At the DFT (r2SCAN) level, GaMg₂AsN₄ in I-4, no. 82 shows a magnetization M of 0.00 μB/atom. At the DFT (r2SCAN) level, Zr₂BS in P6₃/mmc, no. 194 shows a magnetization M of 0.00 μB/atom. At the DFT (r2SCAN) level, SnTi₂SrO₆ in Fm-3m, no. 225 shows a magnetization M of 0.00 μB/atom. At the DFT (PBEsol) level, SnNaS₂ in Fd-3m, no. 227 shows a magnetization M of 0.00 μB/atom. At the hybrid DFT (HSE06) level, orthorhombic tin selenide in Pnma, no. 62 shows a magnetization M of 0.00 μB/atom. According to DFT (r2SCAN), FeTiTe in F-43m has a magnetization M of 0.00 μB/atom. According to DFT (PBEsol), SnInCs₂F₆ in Fm-3m, no. 225 has a magnetization M of 0.00 μB/atom. According to DFT (PBEsol), Ta3CN in R3m has a magnetization M of 0.00 μB/atom.